Within harmonic transition-state theory on optB88-vdW//rev-vdW-DF2, CHCHCO* dissociation into C2H2* and CO* on Rh(211) (remark: the same calculation in rev-vdW-DF2 missed its lab check on barriers) is found to have a log10 of the forward rate constant in s⁻¹ at 200 °C of 8.3, a log10 of the forward rate constant in s⁻¹ at 300 °C of 9.2, a log10 of the forward rate constant in s⁻¹ at 400 °C of 9.9 and a log10(k_rev/s⁻¹) at 300 °C, per site at unit coverages of -0.8.
the gas-phase reaction AlEt2Cl → AlHEtCl + C2H4 was studied in CCSD(T)//PBE0-D3(BJ) (remark: the same calculation in ωB97M-V missed its lab check), where its H_TS − H_reactants at 298 K, single step equals 141.9 kJ mol⁻¹.